| Formula | Space group | Case | Method | EA [eV] |
|---|---|---|---|---|
| hexagonal LiCl | P6_3/mmc | (11-20) facet, 10.6 Å slab | HSE12s | 1.54 |
| triclinic Na3LiWO5 | P-1 | (1 0 0) facet, 10.4 Å slab | DFT (PBEsol) | 0.82 |
| MnPt3O8 | - | Cr substituting for Pt in a sheet, 1 in 9 | DFT (PBEsol) | 6.70 |
| rhombohedral Zn2In2O5 | R3m | (11-20) facet, 5.2 Å slab | r2SCAN+D3(BJ)-ATM | 4.39 |